DFT results

amorphous Ga2O3, O atom (bonded to 3 Ga at 1.86 to 1.93 Å) (the higher in coupling of 2 such), defect-free, quenched sample 6 by HSE06 on r²SCAN geometries (remark: such values missed their lab check; a learned potential made the glass) → ¹⁷O quadrupole coupling C_Q (eQV_zz/h) 6.78 MHz
amorphous In-Ga oxide (In:Ga = 3:1), O atom (bonded to 2 In and 1 Ga at 1.97 to 2.17 Å), defect-free, quenched sample 7 by DFT (r2SCAN) (remark: such values missed their lab check; a learned potential made the glass) → ¹⁷O quadrupole coupling C_Q (eQV_zz/h) 4.63 MHz, quadrupolar asymmetry parameter η_Q 0.45
amorphous Ga-Zn oxide (Ga:Zn = 1:1), O atom (of a hydroxyl; neighbours Ga at 1.83 Å (which has 4 O), Zn at 1.95 Å (4 O); H at 0.996 Å; 1.0 Å from the defect) at interstitial H (charge -1; as a hydroxyl; nearest metals Ga at 2.4 Å, Zn at 2.5 Å, Zn at 2.5 Å, Ga at 2.8 Å and Ga at 3.0 Å) by DFT (r2SCAN) (remark: such values missed their lab check; a learned potential made the glass; metals trap two of the electrons) → ¹⁷O quadrupole coupling C_Q (eQV_zz/h) 6.38 MHz, quadrupolar asymmetry parameter η_Q 0.48
amorphous Ga-Zn mixed oxide with a molar Ga-to-Zn ratio of 1:2, O atom (bonded to 4 Zn; 2.96 Å from the defect) at an O vacancy (charge 0; the missing O was bonded to 1 Ga and 3 Zn; nearest metals Zn at 1.6 Å, Zn at 1.7 Å, Ga at 1.8 Å, Zn at 2.3 Å and Zn at 3.5 Å) by DFT (r2SCAN) (remark: such values missed their lab check; a learned potential made the glass) → ¹⁷O quadrupole coupling C_Q (eQV_zz/h) -1.55 MHz, quadrupolar asymmetry parameter η_Q 0.60